Mg6B2N (space group P-6m2) was studied in DFT (r2SCAN), where its volume per atom equals 15.5 Å³/atom.
Within DFT (r2SCAN), the silver telluride AgTe4 (space group R-3m) is found to have a current spin polarisation (positive for majority spin) of 0.00 %, a ħω_p (minimum over directions) of 6.07 eV, a maximum directional plasma frequency ωp,max of 7.14 eV, a ρλ of 11.6 10⁻¹⁶ Ω m², a ρ0λ along the optimal transport axis of 9.8 10⁻¹⁶ Ω m² and a resistivity–mean free path product along the least favorable axis of 12.8 10⁻¹⁶ Ω m².
Within r²SCAN+rVV10, ordered Ga0.2Al0.8P (space group R3m) is found to have an E_form of -0.69 eV/atom.
BCuF5 (space group P21/c) was studied in r²SCAN+U+rVV10, where its bulk modulus B0 equals 22 GPa.
Within r²SCAN, from the optical spectrum, Ni2Si (space group Pnma) is found to have a free-carrier plasma frequency ωp of 4.42 eV. In the lab, it shows a plasma energy of 2.4 eV (optical).
Within DFT (r2SCAN), ScHf3C4 (space group Pm-3m) is found to have a shear modulus of 161 GPa and a Young's modulus of elasticity of 390 GPa.
Within DFT (r2SCAN), the copper magnesium titanium sulfide Cu2MgTiS4 (space group P-42m) is found to have a shear modulus of 20 GPa and a Young's modulus of elasticity of 51 GPa.
Within hybrid DFT (HSE06), Hf2KPb2S12SrTaTi (space group Pm) is found to have a calculated Eg of 1.18 eV.
the thallium cobalt manganese oxide Tl2CoMnO6 (space group P21/c) (start: HSE06) was studied in G0W0 from HSE06, where its Eg (G0W0/HSE06) equals 1.01 eV, its smallest direct QP gap between same-spin bands from one-shot GW on HSE06 equals 1.16 eV, its spin splitting of the conduction band edge (HSE06+G0W0) equals 0.07 eV and its valence band edge spin splitting (HSE06+G0W0) equals 0.25 eV.
half-Heusler AlLiSi was studied in DFT (r2SCAN), where its bulk modulus B0 equals 67 GPa.
Within r²SCAN+rVV10, lithium indium telluride (space group Pna21) is found to have a shear modulus of 11 GPa and a Young's modulus of elasticity of 30 GPa.
Within DFT (r2SCAN), the (041) surface of CaIrO3-type Al2O3 (space group Cmcm) (remark: perhaps lowered by a distortion) is found to have a specific surface energy of 2.92 J/m². Experiment gives Al2O3 (phase not stated) a mean surface energy of 0.905 J/m² (face).
Within DFT (r2SCAN), calcium magnesium nitride (space group P-3m1) (temperature: 300) is found to have a highest principal lattice thermal conductivity (LTC) at 300 K from an r2SCAN phonon BTE calculation of 16.72 W m⁻¹ K⁻¹, a Tr(κL)/3 of the isotopically pure material at 300 K (BTE, r2SCAN functional) of 16.01 W m⁻¹ K⁻¹, a four-phonon scattering rate of heat-carrying phonons normalized to their total rate at 300 K (Boltzmann equation, r2SCAN functional) of 6.3 %, a κ-weighted median phonon MFP (r2SCAN, BTE, 300 K) of 26.7 nm, a lattice thermal conductivity κa at 300 K from r2SCAN BTE calculations of 16.72 W m⁻¹ K⁻¹ and a b-axis κl at T = 300 K obtained by solving the BTE with the r²SCAN functional of 16.72 W m⁻¹ K⁻¹.
Within DFT (r2SCAN), GdO6SbSi (space group P312) (remark: the magnetic order is undecided) is found to have a highest magnetic moment on any atom of 6.88 μB, a net magnetization of 0.77 T and an E(lowest non-FM order) − E(FM) of 0.0 meV per magnetic atom.
Within r²SCAN+rVV10, from the Fermi surface, the titanium nickel antimonide TiNiSb (space group P63mc) is found to have a mean plasma frequency of 1.14 eV.
Within r²SCAN+U, the rubidium copper oxide RbCuO (space group Cmcm) is found to have a density of 3.91 g/cm3 and a formation energy with respect to competing phases of 7 meV atom⁻¹.
The (11-24) surface of CaSiTeO6 (space group P-31c) was studied in DFT (r2SCAN), where its specific surface energy equals 1.15 J/m².
Within r²SCAN+rVV10, the strontium tin selenide Sr4Sn2Se9 (space group Pbam) is found to have a shear modulus of 24 GPa and a Young's modulus of elasticity of 59 GPa.
the Na-Ba-Cd compound Na2BaCd4 (space group I4/mmm) was studied in DFT (r2SCAN), where its E_form equals -0.23 eV/atom.
Within DFT (r2SCAN), the Sc-Pt-Al compound ScPtAl2 (space group Cmcm) is found to have a volume per atom of 17.3 Å³/atom.
Within Boltzmann equation in r²SCAN, GaRbSi7Te12 (space group P1) (temperature: 300) is found to have a r2SCAN BTE mode-averaged phonon linewidth normalized by frequency at 300 K of 11.12 %.
Within DFT (r2SCAN), BaCeN2 (space group P63/mmc) is found to have an E_form of -1.28 eV/atom.
MnO2 (space group Pbcn) (double counting: following, bands: pbesol, kelvin: 600, wavelength: 633) was studied in PBEsol+DMFT at 600 K with no U on the anions, paramagnetic, at long wavelengths, where its DMFT refractive index n in the long-wavelength limit equals 3.08. In the lab, MnO2 (phase not stated) shows a refractive index of 2.4.
Ga2Se3 (space group I-42d) was studied in hybrid DFT (HSE06), where its calculated Eg equals 1.82 eV. Experiment gives Ga2Se3 (β, Cc) a band gap of 1.96 eV (300 K, indirect, electroabsorption).
Within DFT (r2SCAN), La2BiO2 (space group I4/mmm) is found to have a bulk modulus B0 of 64 GPa.
fluorite-type tin dioxide (space group Fm-3m) was studied in DFT (r2SCAN), where its density equals 7.69 g/cm3 and its cohesive energy of the solid equals 4.57 eV/atom. Experiment gives SnO2 (P42/mnm) a density of 6.95 g/cm³ (298 K) and a cohesive energy of 330 kcal/mol (atomization energy per formula unit).
Within DFT-PBEsol, the Nb-Bi compound Nb11Bi2 (space group I4/mmm) is found to have a net magnetic moment μ of 0.00 Bohr magnetons per atom.
The (010) face of thionyl fluoride (space group Pmn21) was studied in r²SCAN+rVV10, where its specific surface energy equals 0.08 J/m².
zinc tin phosphide (space group Pna21) was studied in hybrid DFT (HSE06), where its net magnetic moment μ equals 0.00 Bohr magnetons per atom.
Be2Ga4O14SiSn2 (space group P31) was studied in hybrid DFT (HSE06), where its net magnetic moment μ equals 0.00 Bohr magnetons per atom.
the lead hafnium titanium oxide Pb2HfTiO6 (space group R3m) was studied in hybrid DFT (HSE06), where its static dielectric constant equals 162.0.
Within DFT (r2SCAN), Li3Y13O10N6 (space group R3m) is found to have a polarization contrast in reflectance at 633 nm of 69 points, an imaginary part of the interband dielectric function averaged over 800–2500 nm of 10.0, a ⟨σ_abs⟩/V over the 700–1350 nm band for a small sphere in H₂O of 30.2 μm² per μm³ and a ⟨σ_abs⟩/V over the 400–700 nm band for a small sphere in H₂O of 12.7 μm² per μm³.